Computed values

compound, theory, remark, result
gaseous BMe3(C2H4), PBE0-D3(BJ), -, "shortest centre–ligand B–C bond length 1.569 angstrom; max. B-C bond length (central atom to ligand) 3.484 angstrom; IAO charge on the central B 0.41 e; q_Bader(B), central atom 2.01 e"
splitting of adsorbed SiH₂I₂ into adsorbed SiHI₂ and one hydrogen adatom on the silicon-terminated (210) face of TiSi (axis lengths b < c < a), harmonic transition-state theory on optB88-vdW//rev-vdW-DF2, the same calculation in rev-vdW-DF2 missed its lab check on barriers; a bond is so stretched that an adsorbate may be little more than its pieces; it probably has a faster way to split, "log10(k_rev/s⁻¹) at 300 °C, per site at unit coverages 8.4"